{"compound": "Mg2Sn3O8", "space_group": "C2/m", "method": "AK13", "electron effective mass [m_0]": 0.45}
{"compound": "Pb3SnSSe3", "space_group": "Amm2", "system": "neutral S-on-Sn antisite, 32-atom cell", "method": "HISS+SOC", "theoretical max. energy gap near E_F [eV]": 0.249, "theoretical occupied-unoccupied gap [eV]": 0.249}
{"compound": "LaFeSi2", "space_group": "R-3m", "system": "(11-20) surface, 3.9 Å film", "method": "MACE-MPA-0 (machine-learned potential)", "specific surface energy [J m-2]": 1.31}
{"compound": "TiMo3S8", "space_group": "Pmm2", "system": "neutral O interstitial, 24-atom cell", "method": "LDA", "electronic DOS in a window of about ±0.4 eV centered on the Fermi energy [states/eV per atom]": 0.237}
{"compound": "NdIrInAlGa3", "space_group": "Fmmm", "method": "PBEsol", "remark": "not the ground state", "mean atomic volume [Å^3/atom]": 19.0}
{"compound": "(110) cubic NbW2Mo surface", "space_group": "Fm-3m, cubic", "system": "9.0 Å thick film", "method": "SOGGA", "work function [eV]": 4.63}
{"compound": "orthorhombic BaAu2AlSn", "space_group": "Cmme, orthorhombic", "system": "Ge substitutional on Sn, 1-in-6 replacement", "method": "r2SCAN", "cell length a [Å]": 6.724, "cell length b [Å]": 6.777, "unit-cell edge length c [Å]": 10.62, "avg. dopant–NN distance (4 neighbors) [Å]": 2.818, "relative change in volume per atom [%]": -1.103}
{"compound": "tetragonal Lu2Si2O7", "space_group": "P41212, tetragonal", "system": "neutral O vacancy (site 2 of 4), 44-atom host supercell, chemical potentials taken from the elemental phases", "method": "HSE06", "formation energy [eV]": 6.31}
{"compound": "monoclinic HfMo2O8", "space_group": "C2/c, monoclinic", "system": "Bi substitutional on Hf, 1-in-4 replacement", "method": "r²SCAN+rVV10", "remark": "doubtful: it includes the strain energy of another functional's geometry", "substitution energy [eV]": 8.89}
{"compound": "triclinic Sc4Nb6Ge5As", "space_group": "P1, triclinic", "system": "intermediate pair", "method": "SG4", "electronic DOS in a window of about ±0.4 eV centered on the Fermi energy [states/eV per atom]": 0.545}
{"compound": "Ru2NiCu", "space_group": "P4/mmm", "system": "(110) surface, 7.2 Å film", "method": "vdW-DF3-opt2", "electronic DOS in a window of about ±0.2 eV centered on the Fermi energy [states/eV per atom]": 1.703}
{"compound": "tetragonal BaRh2B2", "space_group": "I4/mmm, tetragonal", "system": "neutral B vacancy, periodic cell with 25 atoms", "method": "HSE06", "electronic DOS in a window of about ±0.4 eV centered on the Fermi energy [states/eV per atom]": 0.304}
{"compound": "orthorhombic Ga3Al3PSb5", "space_group": "Pmm2, orthorhombic", "system": "neutral Al vacancy (site 3 of 3), 24-atom host supercell, chemical potentials taken from the elemental phases", "method": "HSE06", "remark": "doubtful: it includes the strain energy of another functional's geometry", "formation energy [eV]": 3.15}
{"compound": "(100) orthorhombic VW surface", "space_group": "Cmmm, orthorhombic", "system": "10.7 Å thick film", "method": "PBEsol", "electronic DOS in a window of about ±0.2 eV centered on the Fermi energy [states/eV per atom]": 1.066, "spin polarization near the Fermi level [%]": 16.93, "largest atomic spin magnetic moment [μB]": 1.358}
{"compound": "(010) monoclinic Al5P3As2 surface", "space_group": "Cm, monoclinic", "system": "3.9 Å thick film", "method": "mBEEF", "theoretical direct gap E_g,dir [eV]": 2.723}
{"compound": "monoclinic NaAg5As2S8", "space_group": "Pm, monoclinic", "method": "r2SCAN", "mean atomic volume [Å^3/atom]": 23.0}